Q: What does r²SCAN+rVV10 give for a Si atom (bonded to 3 Cl and Si) of intact adsorbed Si2Cl6 on bare Si(100), with buckled dimers (p(2×2)) (coverage 0.85 per nm²) (remark: at best metastable, as a reacted form is lower)?
A: The shortest Si-Cl bond distance is 2.04 Å, the Si-Cl bond length (max) is 2.34 Å, the bond length d(Si-Si) is 2.47 Å and the height along the surface normal, measured from the adsorbate-free slab's topmost heavy atom is 3.0 Å.

Q: What does r²SCAN+rVV10 give for a Si atom (in a molecule with no bond to the surface; bonded to 3 Cl and Si; one of 2 alike) of intact adsorbed Si2Cl6 on amorphous SiO2 with 4.1 OH per nm² (coverage 0.69 per nm²) (remark: one small patch, and a learned potential made the glass; the surface is metastable, as it has a lower form)?
A: The shortest Si-Cl bond distance is 2.02 Å, the Si-Cl bond length (max) is 2.04 Å, the bond length d(Si-Si) is 2.33 Å and the height along the surface normal, measured from the adsorbate-free slab's topmost heavy atom is 0.4 Å.